[HSE06 ΔSCF on r²SCAN geometries] cuprite Cu2O, O-site Cl, charge +1, atom: Cu with 1 O at 1.83 Å and 1 Cl at 2.13 Å, 2.1 Å from the defect (remark: such values missed their lab check, which had only other elements): change in copper 2p binding energy from its perfect-crystal value = 1.24 eV